Computed values

Q: What does HSE06 ΔSCF on r²SCAN+rVV10 geometries give for a C atom (in C5H13O2Si; bonded to 3 H and O; one of 2 alike) of the adsorbed product of the step O-H* + Si(nPr)(OMe)3 → O-Si(nPr)(OMe)2* + MeOH on amorphous SiO2 with 4.1 OH per nm² (coverage 0.69 per nm²) (remark: its lab check passed, but had no case like this; one small patch, and a learned potential made the glass; the surface is metastable, as it has a lower form; the product may have lower forms)?
A: The EB(C 1s) (adsorbate-free surface E_vac = 0, calibrated to one experimental line) is 292.56 eV.